Relaxed structures from a DFT study of the reaction C3H9OSi* + H2 → C3H10OSi + H* at a full inhibitor layer of (dimethylamino)trimethylsilane (bound by SiMe3(NMe2) + H* → SiC3H9* + C2H7N; 2.5 per nm²) on a disordered RuO2 layer on Ru(0001), with 3.8 OH per nm² (a model of ruthenium's native oxide)

They can include metastable forms and reference structures, such as a clean host or a free molecule. Learned potentials proposed many of the starting structures, and made any amorphous part.

A slab (C12H38O35Ru91Si4, net moment 2.4 μB), relaxed in r2SCAN+rVV10 with the first 25 atoms held:
180
Lattice="13.485 0 0 -6.7425 11.6784 0 0 0 27.5" pbc="T T F"
Ru 1.348 0.779 6
Ru 4.045 0.779 6
Ru 6.742 0.779 6
Ru 9.439 0.779 6
Ru 12.136 0.779 6
Ru 0 3.114 6
Ru 2.697 3.114 6
Ru 5.394 3.114 6
Ru 8.091 3.114 6
Ru 10.788 3.114 6
Ru -1.349 5.45 6
Ru 1.348 5.45 6
Ru 4.045 5.45 6
Ru 6.742 5.45 6
Ru 9.439 5.45 6
Ru -2.697 7.786 6
Ru 0 7.786 6
Ru 2.697 7.786 6
Ru 5.394 7.786 6
Ru 8.091 7.786 6
Ru -4.046 10.121 6
Ru -1.349 10.121 6
Ru 1.348 10.121 6
Ru 4.045 10.121 6
Ru 6.742 10.121 6
Ru 5.385 1.562 8.032
Ru 1.339 3.899 8.027
Ru 4.034 3.903 8.045
Ru 9.431 3.878 8.014
Ru -2.679 6.226 8.019
Ru -0.014 6.244 8.031
Ru -4.043 8.544 8.034
Ru -1.345 8.569 8.047
Ru 1.357 8.568 8.036
Ru 6.743 8.561 8.019
Ru -5.376 10.917 8.04
Ru -2.701 10.889 8.039
Ru 0.005 1.537 8.063
Ru 8.097 1.546 8.066
Ru 10.782 1.545 8.074
Ru 2.668 1.567 8.075
Ru -1.358 3.893 8.055
Ru 6.742 3.881 8.061
Ru 2.732 6.237 8.056
Ru 5.41 6.207 8.076
Ru 8.071 6.237 8.05
Ru 4.073 8.588 8.071
Ru 0.002 10.894 8.059
Ru 2.714 10.888 8.103
Ru 5.395 10.912 8.071
Ru 9.437 5.422 10.023
Ru 1.351 5.526 10.031
Ru 6.679 0.755 10.114
Ru 4.034 0.874 10.106
Ru 5.375 3.092 10.112
Ru 8.097 3.058 10.112
Ru 10.744 3.095 10.057
Ru -0.029 3.184 10.073
Ru 2.609 3.174 10.144
Ru 6.773 5.358 10.146
Ru -2.686 7.738 10.083
Ru -0.008 7.798 10.107
Ru 2.774 7.789 10.108
Ru 8.166 7.78 10.117
Ru -4 10.064 10.099
Ru 6.826 10.259 10.074
Ru 1.306 0.833 10.211
Ru 12.162 0.81 10.181
Ru 9.43 0.852 10.197
Ru -1.297 5.439 10.157
Ru 4.102 5.452 10.163
Ru 5.426 7.69 10.151
Ru 1.253 10.029 10.153
Ru -1.3 10.122 10.15
Ru 4.257 10.047 10.281
O 2.618 10.773 11.385
O -0.563 4.271 11.75
O -2.709 9.893 11.783
O 8.843 2.173 11.932
O 9.5 5.102 11.931
O 6.555 0.583 12.042
O 3.985 1.303 11.984
O 1.215 6.083 12.009
O 2.247 3.465 12.123
O 5.688 7.365 12.063
O 8.461 7.662 12.11
O 2.999 7.948 12.083
O 11.87 1.075 12.205
Ru 6.819 8.912 12.245
O 5.072 9.93 12.22
O 1.278 0.988 12.255
O 6.878 4.813 12.279
Ru -3.924 11.493 12.332
Ru 4.117 3.247 12.386
Ru 6.503 11.338 12.404
Ru 6.828 2.474 12.488
O 4.16 5.273 12.465
Ru -0.242 7.503 12.64
Ru -2.991 8.055 12.617
Ru -2.152 5.503 12.677
Ru 1.714 9.395 12.678
Ru -0.802 10.454 12.788
O -5.404 10.245 12.922
O 11 3.661 13.233
Ru 0.848 4.552 13.16
Ru 8.264 5.881 13.22
Ru 2.67 6.461 13.285
Ru 5.813 6 13.498
O 5.34 2.77 13.602
O -1.406 8.702 13.558
Ru 9.314 2.796 13.737
O -0.552 5.849 13.746
Ru 12.046 2.083 13.811
O -3.379 6.541 13.791
O 1.303 7.845 13.815
O 0.76 10.575 13.802
O -2.454 11.219 13.834
O 0.099 3.007 14.002
H 7.74 0.771 14.118
O 7.661 1.742 14.235
O 8.464 4.305 14.281
O 7.164 7.08 14.302
O 12.803 0.272 14.417
O 4.303 7.013 14.431
H 3.929 9.615 14.387
O 2.119 5.026 14.706
H 3.113 11.169 14.725
O 10.533 2 14.907
O 5.883 4.843 15.03
C 3.745 10.384 15.146
H 1.755 0.518 15.225
H -4.203 9.029 15.201
H 4.239 6.669 15.333
H 6.708 8.969 15.402
H 3.062 1.669 15.532
Si -2.777 11.061 15.469
Si 5.391 11.093 15.69
C 2.672 0.682 15.8
H -2.585 8.611 15.788
C -3.391 9.343 15.866
H 5.992 0.67 16.028
H 3.199 9.924 15.975
H -0.886 5.501 16.069
C 6.572 9.742 16.16
H -0.452 10.61 16.164
H -0.443 3.804 16.33
Si 1.596 5.233 16.302
H 1.109 7.641 16.296
H 8.327 6.68 16.426
H 7.549 10.168 16.391
C -1.182 11.401 16.358
H 8.989 5.041 16.484
C -0.201 4.835 16.593
Si 6.47 4.997 16.578
H 2.825 7.442 16.609
H 7.157 2.659 16.761
C 1.842 7.015 16.809
H 2.399 0.705 16.86
H 3.593 3.877 16.903
C 8.191 5.685 16.852
H -3.786 9.296 16.886
H 11.21 1.305 17.063
H 5.441 7.195 17.073
H 6.208 9.252 17.068
C 11.995 0.557 17.16
H 5.453 2.794 17.179
H -0.538 1.074 17.315
H 2.088 3.044 17.278
C 6.425 3.275 17.288
C 2.589 4.014 17.304
H -1.339 11.458 17.438
C 5.366 6.196 17.515
H 4.317 5.909 17.56
H -0.375 4.944 17.67
H 8.307 5.774 17.939
H 1.667 7.098 17.886
H 5.053 11.645 18.058
H 6.686 3.284 18.35
H 2.674 4.318 18.35
H 5.721 6.286 18.546

A slab (C12H40O35Ru91Si4, net moment 3.8 μB), relaxed in r2SCAN+rVV10 with the first 25 atoms held:
182
Lattice="13.485 0 0 -6.7425 11.6784 0 0 0 27.5" pbc="T T F"
Ru 1.348 0.779 6
Ru 4.045 0.779 6
Ru 6.742 0.779 6
Ru 9.439 0.779 6
Ru 12.136 0.779 6
Ru 0 3.114 6
Ru 2.697 3.114 6
Ru 5.394 3.114 6
Ru 8.091 3.114 6
Ru 10.788 3.114 6
Ru -1.349 5.45 6
Ru 1.348 5.45 6
Ru 4.045 5.45 6
Ru 6.742 5.45 6
Ru 9.439 5.45 6
Ru -2.697 7.786 6
Ru 0 7.786 6
Ru 2.697 7.786 6
Ru 5.394 7.786 6
Ru 8.091 7.786 6
Ru -4.046 10.121 6
Ru -1.349 10.121 6
Ru 1.348 10.121 6
Ru 4.045 10.121 6
Ru 6.742 10.121 6
Ru 5.384 1.557 8.03
Ru -1.349 3.899 8.045
Ru 1.335 3.902 8.024
Ru 4.031 3.91 8.041
Ru 9.429 3.88 8.008
Ru -2.682 6.224 8.027
Ru -0.018 6.244 8.035
Ru -4.043 8.545 8.034
Ru -1.348 8.569 8.041
Ru 1.356 8.571 8.037
Ru 6.744 8.562 8.026
Ru -5.379 10.92 8.039
Ru -2.704 10.896 8.038
Ru 0.003 1.538 8.075
Ru 10.802 1.536 8.054
Ru 2.67 1.565 8.075
Ru 8.096 1.553 8.066
Ru 6.747 3.882 8.063
Ru 2.731 6.242 8.053
Ru 5.41 6.209 8.079
Ru 8.074 6.235 8.055
Ru 4.076 8.59 8.068
Ru 0.002 10.891 8.058
Ru 2.712 10.875 8.092
Ru 5.4 10.923 8.072
Ru 10.721 3.055 10.047
Ru 9.443 5.419 10.04
Ru 1.35 5.529 10.026
Ru 6.672 0.753 10.108
Ru 9.451 0.824 10.149
Ru 4.027 0.886 10.124
Ru 5.402 3.082 10.099
Ru -0.037 3.196 10.075
Ru 2.606 3.193 10.111
Ru 6.772 5.359 10.146
Ru -2.691 7.738 10.081
Ru -0.012 7.802 10.103
Ru 2.776 7.799 10.101
Ru 8.171 7.776 10.122
Ru -4.003 10.071 10.096
Ru -1.307 10.126 10.144
Ru 6.828 10.273 10.076
Ru 1.322 0.836 10.213
Ru 12.192 0.841 10.247
Ru 8.114 3.051 10.16
Ru -1.306 5.445 10.18
Ru 4.104 5.455 10.167
Ru 5.43 7.695 10.154
Ru 1.249 10.032 10.157
Ru 4.261 10.057 10.281
O 2.61 10.793 11.38
O 9.489 2.373 11.656
O -0.558 4.289 11.766
O -2.756 9.867 11.786
O 6.405 0.667 12.023
O 3.935 1.356 12.011
O 9.546 5.055 11.955
O 1.231 6.113 11.996
O 2.257 3.519 12.078
O 5.697 7.372 12.061
O 8.473 7.643 12.116
O 3.004 8.011 12.065
Ru 6.835 8.918 12.239
O 5.085 9.947 12.206
O 1.291 1.013 12.256
O 11.987 1.184 12.254
O 6.828 4.815 12.285
Ru -3.931 11.509 12.328
Ru 6.568 2.594 12.396
Ru 6.487 11.38 12.401
Ru 4.111 3.256 12.451
O 4.155 5.296 12.48
Ru -0.23 7.525 12.636
Ru -2.988 8.028 12.611
Ru -2.113 5.495 12.715
Ru 1.698 9.444 12.691
Ru -0.861 10.473 12.749
O -5.418 10.276 12.906
Ru 0.889 4.577 13.158
Ru 8.274 5.85 13.21
Ru 2.69 6.518 13.265
Ru 9.342 2.836 13.511
O 11.085 3.737 13.506
Ru 5.813 6.036 13.517
O -1.407 8.715 13.551
H 7.776 0.793 13.773
O 5.302 2.874 13.773
O -0.507 5.882 13.757
O -3.379 6.53 13.801
O 1.308 7.886 13.822
O 0.699 10.644 13.756
O -2.487 11.222 13.833
O 7.71 1.768 13.878
O 0.262 3.042 13.918
H 3.284 11.033 14.024
Ru 12.152 2.102 14.09
O 8.479 4.242 14.276
O 7.201 7.083 14.285
H 3.828 9.327 14.265
O 4.317 7.079 14.415
O 12.773 0.19 14.481
O 10.293 1.686 14.547
O 2.178 5.106 14.696
C 3.597 10.279 14.75
O 5.783 4.99 15.141
H -4.415 9.067 15.096
H 1.733 0.466 15.332
H 4.243 6.688 15.299
H 6.608 8.881 15.311
H 2.804 10.146 15.49
Si -2.831 10.965 15.453
H 3.074 1.601 15.551
H -1.465 2.984 15.587
Si 5.17 10.92 15.563
H -2.843 8.482 15.671
H -1.069 2.276 15.795
C -3.577 9.284 15.767
C 2.682 0.627 15.855
H -0.75 4.834 16.044
H 6.052 0.365 16.068
H 7.321 2.528 16.142
C 6.256 9.525 16.118
H -0.568 10.282 16.136
H 8.993 5.424 16.199
H -0.495 6.557 16.222
H 2.111 7.804 16.247
Si 1.696 5.378 16.287
C -1.217 11.133 16.359
Si 6.553 4.838 16.599
C -0.14 5.58 16.552
H 8.042 6.83 16.679
H 7.129 9.906 16.653
C 8.171 5.757 16.831
H 5.691 8.889 16.808
H -3.977 9.24 16.786
H 2.471 0.667 16.928
H 10.718 1.002 16.897
H 5.749 2.537 16.935
C 6.733 3.012 16.923
C 2.426 6.987 16.901
H 1.617 3.025 16.965
H 3.283 3.594 16.977
H 3.507 7.025 17.022
C 11.481 0.245 17.081
C 2.257 3.872 17.225
H -1.378 11.163 17.441
H 12.367 0.721 17.514
H -0.324 5.493 17.628
H 4.348 11.236 17.837
H 7.207 2.829 17.891
H 8.462 5.603 17.876
H 5.453 6.651 17.921
H 2.002 7.176 17.892
H 4.471 5.177 18.008
C 5.49 5.559 17.972
H 2.188 4.026 18.305
H 5.967 5.308 18.924

A slab (C12H40O35Ru91Si4, net moment 0.9 μB), relaxed in r2SCAN+rVV10 with the first 25 atoms held:
182
Lattice="13.485 0 0 -6.7425 11.6784 0 0 0 27.5" pbc="T T F"
Ru 1.348 0.779 6
Ru 4.045 0.779 6
Ru 6.742 0.779 6
Ru 9.439 0.779 6
Ru 12.136 0.779 6
Ru 0 3.114 6
Ru 2.697 3.114 6
Ru 5.394 3.114 6
Ru 8.091 3.114 6
Ru 10.788 3.114 6
Ru -1.349 5.45 6
Ru 1.348 5.45 6
Ru 4.045 5.45 6
Ru 6.742 5.45 6
Ru 9.439 5.45 6
Ru -2.697 7.786 6
Ru 0 7.786 6
Ru 2.697 7.786 6
Ru 5.394 7.786 6
Ru 8.091 7.786 6
Ru -4.046 10.121 6
Ru -1.349 10.121 6
Ru 1.348 10.121 6
Ru 4.045 10.121 6
Ru 6.742 10.121 6
Ru 5.384 1.556 8.03
Ru -1.35 3.899 8.045
Ru 1.334 3.902 8.024
Ru 4.031 3.91 8.04
Ru 9.429 3.879 8.008
Ru -2.682 6.224 8.027
Ru -0.019 6.245 8.034
Ru -4.043 8.544 8.033
Ru -1.349 8.569 8.042
Ru 1.356 8.571 8.037
Ru 6.743 8.562 8.026
Ru -5.379 10.919 8.039
Ru -2.703 10.895 8.038
Ru 0.003 1.538 8.075
Ru 10.802 1.536 8.055
Ru 2.67 1.565 8.074
Ru 8.096 1.554 8.067
Ru 6.747 3.881 8.062
Ru 2.73 6.242 8.052
Ru 5.409 6.21 8.079
Ru 8.074 6.235 8.053
Ru 4.076 8.59 8.07
Ru 0.003 10.891 8.057
Ru 2.712 10.876 8.093
Ru 5.4 10.923 8.072
Ru 10.722 3.055 10.048
Ru 9.442 5.418 10.039
Ru 1.35 5.529 10.026
Ru 6.671 0.751 10.11
Ru 4.025 0.886 10.122
Ru 5.403 3.083 10.098
Ru -0.037 3.195 10.074
Ru 2.605 3.193 10.11
Ru 6.771 5.359 10.145
Ru -2.691 7.738 10.083
Ru -0.013 7.802 10.104
Ru 2.776 7.799 10.101
Ru 8.169 7.776 10.122
Ru -4.003 10.07 10.097
Ru -1.306 10.126 10.143
Ru 6.828 10.272 10.077
Ru 1.321 0.836 10.211
Ru 9.452 0.825 10.152
Ru 12.192 0.841 10.248
Ru 8.114 3.053 10.165
Ru -1.304 5.443 10.178
Ru 4.103 5.455 10.166
Ru 5.428 7.695 10.154
Ru 1.25 10.033 10.156
Ru 4.26 10.057 10.281
O 2.611 10.795 11.379
O 9.495 2.377 11.662
O -0.556 4.291 11.764
O -2.753 9.871 11.783
O 6.391 0.66 12.023
O 3.929 1.353 12.009
O 9.547 5.056 11.952
O 1.231 6.116 11.995
O 2.258 3.521 12.076
O 5.692 7.369 12.067
O 8.464 7.64 12.118
O 3.004 8.01 12.065
Ru 6.83 8.917 12.241
O 5.081 9.946 12.206
O 1.287 1.01 12.254
O 11.986 1.182 12.255
O 6.829 4.811 12.28
Ru -3.935 11.506 12.327
Ru 6.558 2.587 12.384
Ru 6.484 11.378 12.402
Ru 4.111 3.252 12.453
O 4.156 5.29 12.482
Ru -0.23 7.531 12.638
Ru -2.996 8.033 12.611
Ru -2.114 5.498 12.712
Ru 1.701 9.446 12.691
Ru -0.859 10.469 12.751
O -5.421 10.273 12.907
Ru 0.89 4.579 13.156
Ru 8.27 5.851 13.206
Ru 2.689 6.518 13.265
Ru 9.351 2.839 13.518
O 11.091 3.741 13.507
Ru 5.814 6.031 13.516
O -1.414 8.713 13.551
H 7.784 0.792 13.764
O 5.301 2.854 13.773
O -0.507 5.883 13.755
O -3.382 6.53 13.797
O 1.311 7.887 13.822
O 0.702 10.642 13.759
O -2.486 11.218 13.832
O 7.719 1.769 13.857
O 0.267 3.041 13.911
H 3.3 11.034 14.018
Ru 12.155 2.103 14.091
O 8.488 4.243 14.274
O 7.197 7.077 14.293
H 3.817 9.326 14.294
O 4.319 7.08 14.414
O 12.78 0.192 14.482
O 10.299 1.695 14.566
O 2.179 5.105 14.696
C 3.6 10.291 14.761
O 5.803 4.963 15.117
H -4.414 9.07 15.1
H 1.739 0.476 15.32
H 4.239 6.709 15.305
H 6.618 8.89 15.3
H 3.081 1.606 15.549
H 2.799 10.183 15.497
Si -2.83 10.968 15.452
H -1.45 2.987 15.585
Si 5.178 10.924 15.567
H -2.842 8.486 15.676
C 2.685 0.633 15.849
H -1.055 2.276 15.791
C -3.576 9.288 15.771
H -0.751 4.821 16.044
H 6.053 0.37 16.068
H 7.337 2.523 16.15
C 6.264 9.525 16.113
H -0.564 10.287 16.133
H 9.004 5.418 16.2
H -0.504 6.546 16.221
H 2.095 7.805 16.235
Si 1.693 5.378 16.286
C -1.215 11.136 16.358
Si 6.562 4.834 16.585
C -0.145 5.57 16.551
H 8.05 6.827 16.664
H 7.136 9.903 16.651
C 8.178 5.754 16.823
H 5.701 8.881 16.797
H -3.977 9.246 16.789
H 2.466 0.672 16.92
H 10.745 1.01 16.915
H 5.757 2.534 16.928
C 6.741 3.011 16.923
C 2.412 6.994 16.895
H 1.618 3.03 16.977
H 3.283 3.596 16.98
H 3.492 7.041 17.024
C 11.507 0.25 17.09
C 2.259 3.878 17.23
H -1.375 11.165 17.44
H 12.398 0.72 17.516
H -0.327 5.482 17.627
H 4.377 11.241 17.849
H 7.206 2.833 17.897
C 5.486 5.571 17.939
H 8.46 5.607 17.872
H 5.453 6.662 17.874
H 1.979 7.186 17.883
H 4.467 5.191 17.969
H 2.195 4.038 18.309
H 5.953 5.33 18.899

A slab (C12H38O35Ru91Si4, net moment 2.3 μB), relaxed in r2SCAN+rVV10 with the first 25 atoms held:
180
Lattice="13.485 0 0 -6.7425 11.6784 0 0 0 27.5" pbc="T T F"
Ru 1.348 0.779 6
Ru 4.045 0.779 6
Ru 6.742 0.779 6
Ru 9.439 0.779 6
Ru 12.136 0.779 6
Ru 0 3.114 6
Ru 2.697 3.114 6
Ru 5.394 3.114 6
Ru 8.091 3.114 6
Ru 10.788 3.114 6
Ru -1.349 5.45 6
Ru 1.348 5.45 6
Ru 4.045 5.45 6
Ru 6.742 5.45 6
Ru 9.439 5.45 6
Ru -2.697 7.786 6
Ru 0 7.786 6
Ru 2.697 7.786 6
Ru 5.394 7.786 6
Ru 8.091 7.786 6
Ru -4.046 10.121 6
Ru -1.349 10.121 6
Ru 1.348 10.121 6
Ru 4.045 10.121 6
Ru 6.742 10.121 6
Ru 5.385 1.562 8.032
Ru 1.339 3.899 8.027
Ru 4.034 3.903 8.045
Ru 9.431 3.878 8.014
Ru -2.679 6.226 8.02
Ru -0.014 6.244 8.031
Ru -4.043 8.544 8.034
Ru -1.345 8.569 8.047
Ru 1.357 8.568 8.036
Ru 6.742 8.561 8.019
Ru -5.376 10.917 8.041
Ru -2.701 10.889 8.039
Ru 0.005 1.537 8.063
Ru 8.096 1.546 8.066
Ru 10.782 1.545 8.074
Ru 2.668 1.567 8.076
Ru -1.359 3.893 8.055
Ru 6.742 3.881 8.062
Ru 2.732 6.237 8.056
Ru 5.409 6.207 8.076
Ru 8.071 6.237 8.05
Ru 4.073 8.588 8.07
Ru 0.002 10.894 8.058
Ru 2.714 10.888 8.103
Ru 5.394 10.912 8.071
Ru 9.437 5.422 10.023
Ru 1.35 5.525 10.031
Ru 6.679 0.755 10.114
Ru 4.034 0.874 10.107
Ru 5.374 3.092 10.112
Ru 8.096 3.058 10.112
Ru 10.744 3.095 10.058
Ru -0.028 3.185 10.073
Ru 2.609 3.174 10.144
Ru 6.773 5.359 10.146
Ru -2.686 7.738 10.084
Ru -0.008 7.798 10.107
Ru 2.773 7.789 10.108
Ru 8.166 7.78 10.116
Ru -4.001 10.065 10.099
Ru 6.825 10.259 10.074
Ru 1.305 0.832 10.212
Ru 12.162 0.81 10.181
Ru 9.43 0.852 10.197
Ru -1.297 5.439 10.157
Ru 4.101 5.452 10.163
Ru 5.425 7.69 10.151
Ru 1.253 10.029 10.153
Ru -1.3 10.122 10.151
Ru 4.256 10.047 10.281
O 2.617 10.773 11.385
O -0.562 4.268 11.75
O -2.705 9.896 11.783
O 8.845 2.173 11.934
O 9.501 5.103 11.931
O 6.555 0.582 12.042
O 3.985 1.302 11.985
O 1.215 6.08 12.009
O 2.247 3.464 12.122
O 5.687 7.366 12.062
O 8.461 7.663 12.11
O 2.998 7.947 12.083
O 11.869 1.075 12.205
Ru 6.819 8.911 12.245
O 5.071 9.93 12.219
O 1.277 0.988 12.256
O 6.878 4.815 12.278
Ru -3.924 11.493 12.331
Ru 4.116 3.246 12.387
Ru 6.501 11.338 12.403
Ru 6.83 2.472 12.489
O 4.16 5.273 12.465
Ru -0.241 7.499 12.638
Ru -2.992 8.058 12.617
Ru -2.152 5.503 12.677
Ru 1.713 9.393 12.678
Ru -0.8 10.455 12.789
O -5.404 10.246 12.919
O 11.001 3.661 13.233
Ru 0.848 4.549 13.16
Ru 8.264 5.881 13.22
Ru 2.67 6.459 13.285
Ru 5.813 6.001 13.498
O 5.343 2.771 13.601
O -1.405 8.701 13.556
Ru 9.316 2.795 13.738
O -0.552 5.847 13.746
Ru 12.047 2.083 13.812
O -3.379 6.542 13.79
O 1.302 7.844 13.815
O 0.761 10.573 13.804
O -2.455 11.219 13.833
O 0.1 3.006 14.003
H 7.742 0.77 14.118
O 7.662 1.741 14.235
O 8.462 4.304 14.28
O 7.164 7.082 14.3
O 12.804 0.271 14.416
O 4.303 7.013 14.43
H 3.924 9.643 14.377
O 2.121 5.021 14.704
H 3.097 11.176 14.779
O 10.535 2.001 14.908
O 5.884 4.849 15.035
H 1.747 0.509 15.217
H -4.189 9.024 15.208
C 3.747 10.387 15.163
H 4.239 6.668 15.332
H 6.701 8.964 15.4
H 3.046 1.669 15.522
Si -2.778 11.068 15.469
Si 5.397 11.094 15.694
C 2.661 0.681 15.793
H -2.569 8.62 15.797
C -3.38 9.346 15.873
H 5.978 0.696 16.025
H 3.224 9.895 15.988
H -0.88 5.46 16.059
C 6.579 9.742 16.157
H -0.449 10.64 16.165
Si 1.603 5.223 16.303
H 1.1 7.628 16.301
H -0.42 3.772 16.354
H 8.995 5.11 16.441
H 7.561 10.164 16.372
C -1.186 11.424 16.357
H 8.299 6.735 16.456
C -0.19 4.811 16.598
Si 6.476 5.015 16.579
H 2.819 7.439 16.603
H 7.179 2.68 16.762
C 8.191 5.723 16.846
C 1.84 7.006 16.809
H 2.387 0.706 16.852
H 3.611 3.878 16.891
H -3.775 9.3 16.892
H 11.231 1.312 17.067
H 5.425 7.203 17.07
H 6.226 9.257 17.072
C 12.014 0.562 17.162
H 5.479 2.809 17.202
H -0.516 1.075 17.311
H 2.113 3.038 17.28
C 6.451 3.295 17.296
C 2.609 4.011 17.3
H -1.344 11.482 17.438
C 5.367 6.207 17.52
H 4.323 5.908 17.579
H -0.368 4.94 17.671
H 8.324 5.772 17.933
H 1.671 7.089 17.887
H 5.073 11.653 18.064
H 2.702 4.317 18.345
H 6.725 3.31 18.355
H 5.734 6.309 18.546

A slab (C9H30O34Ru91Si3, net moment 0.5 μB), relaxed in r2SCAN+rVV10 with the first 25 atoms held:
167
Lattice="13.485 0 0 -6.7425 11.6784 0 0 0 27.5" pbc="T T F"
Ru 1.348 0.779 6
Ru 4.045 0.779 6
Ru 6.742 0.779 6
Ru 9.439 0.779 6
Ru 12.136 0.779 6
Ru 0 3.114 6
Ru 2.697 3.114 6
Ru 5.394 3.114 6
Ru 8.091 3.114 6
Ru 10.788 3.114 6
Ru -1.349 5.45 6
Ru 1.348 5.45 6
Ru 4.045 5.45 6
Ru 6.742 5.45 6
Ru 9.439 5.45 6
Ru -2.697 7.786 6
Ru 0 7.786 6
Ru 2.697 7.786 6
Ru 5.394 7.786 6
Ru 8.091 7.786 6
Ru -4.046 10.121 6
Ru -1.349 10.121 6
Ru 1.348 10.121 6
Ru 4.045 10.121 6
Ru 6.742 10.121 6
Ru 5.381 1.557 8.042
Ru 1.342 3.898 8.029
Ru 9.43 3.881 8.012
Ru -2.678 6.232 8.02
Ru -0.014 6.245 8.032
Ru -4.039 8.539 8.029
Ru 1.358 8.569 8.043
Ru 6.742 8.56 8.014
Ru -5.381 10.912 8.04
Ru -2.7 10.901 8.04
Ru 10.784 1.547 8.068
Ru -0.005 1.55 8.05
Ru 2.679 1.569 8.07
Ru 8.098 1.55 8.066
Ru -1.356 3.897 8.054
Ru 4.039 3.9 8.052
Ru 6.745 3.879 8.06
Ru 2.735 6.24 8.055
Ru 5.411 6.204 8.075
Ru 8.073 6.24 8.051
Ru -1.344 8.575 8.061
Ru 4.075 8.586 8.073
Ru -0.005 10.89 8.062
Ru 2.707 10.888 8.104
Ru 5.391 10.915 8.067
Ru 9.449 5.431 10.023
Ru 1.357 5.523 10.029
Ru 1.308 0.816 10.127
Ru 6.695 0.751 10.112
Ru 4.024 0.855 10.137
Ru 5.384 3.082 10.12
Ru 8.098 3.062 10.112
Ru 10.744 3.098 10.054
Ru -0.028 3.195 10.071
Ru 2.62 3.159 10.149
Ru 6.782 5.358 10.145
Ru 5.429 7.682 10.15
Ru -2.672 7.768 10.106
Ru -0.001 7.802 10.114
Ru 2.791 7.781 10.122
Ru 8.182 7.792 10.122
Ru -4.044 10.1 10.065
Ru 6.81 10.252 10.068
Ru 12.17 0.822 10.186
Ru 9.44 0.86 10.189
Ru -1.296 5.445 10.153
Ru 4.108 5.441 10.161
Ru 1.251 10.033 10.162
Ru -1.349 10.108 10.167
Ru 4.245 10.038 10.265
O 2.655 10.788 11.35
O -0.542 4.274 11.749
O 8.931 2.244 11.932
O 9.576 5.153 11.934
O 1.271 6.053 12.007
O -2.327 10.117 11.995
O 6.661 0.575 12.051
O 4.028 1.189 12.053
O 2.281 3.398 12.123
O 5.701 7.309 12.053
O 8.506 7.734 12.104
O 3.086 7.861 12.106
O 1.252 0.89 12.179
O 11.847 1.101 12.208
Ru 6.785 8.888 12.233
O 5.004 9.88 12.224
O 6.96 4.797 12.281
Ru -3.963 11.403 12.335
Ru 4.156 3.154 12.393
Ru 6.419 11.311 12.382
Ru 6.908 2.477 12.489
O 4.222 5.186 12.465
Ru -2.875 8.218 12.641
Ru -2.1 5.572 12.688
Ru -0.138 7.504 12.676
Ru 1.887 9.315 12.678
Ru -0.464 10.383 12.715
O -5.497 10.241 12.888
Ru 0.89 4.521 13.144
Ru 8.324 5.936 13.202
O 11.078 3.755 13.334
Ru 2.735 6.371 13.297
Ru 5.872 5.957 13.493
O 5.411 2.73 13.598
O -1.248 8.746 13.605
O -3.329 6.674 13.748
Ru 12.07 2.1 13.828
Ru 9.396 2.855 13.769
O -0.479 5.856 13.76
O 1.43 7.8 13.847
O 1.093 10.623 13.768
H -3.349 11.201 13.806
O 0.148 2.976 13.977
H 7.901 0.793 14.105
O 7.766 1.76 14.226
O 8.562 4.374 14.28
O 7.176 7.103 14.278
O 12.846 0.294 14.377
O 4.352 6.926 14.44
O 2.19 4.913 14.67
H 4.244 9.495 14.755
O 10.581 2.012 14.948
O 6.004 4.807 15.022
H 4.302 6.6 15.35
H 7.202 9.094 15.366
H 3.36 10.915 15.354
C 4.173 10.218 15.574
Si 5.793 11.119 15.782
H -0.749 5.167 16.032
H -5.323 10.45 15.97
C 7.202 9.936 16.061
Si 1.729 5.016 16.294
H 8.477 6.626 16.308
H -0.253 3.511 16.439
H 1.111 7.376 16.456
H 3.903 9.667 16.48
C -0.05 4.566 16.616
Si 6.598 4.97 16.57
H 9.113 4.995 16.561
H 2.856 7.288 16.585
H 7.242 2.617 16.663
H 3.836 3.804 16.709
C 8.313 5.683 16.83
H 2.437 2.758 16.892
C 1.933 6.783 16.867
H 11.675 1.39 17.086
C 2.826 3.756 17.113
H 5.565 7.169 17.08
H 7.137 9.522 17.072
C 12.48 0.661 17.19
H -0.057 1.199 17.272
H 5.614 2.782 17.31
C 6.599 3.249 17.282
H 4.431 5.874 17.528
C 5.481 6.161 17.503
H -0.243 4.764 17.676
H 8.393 5.884 17.904
H 1.861 6.821 17.958
H 12.325 0.126 18.132
H 2.878 3.865 18.199
H 7.004 3.258 18.297
H 5.818 6.232 18.541
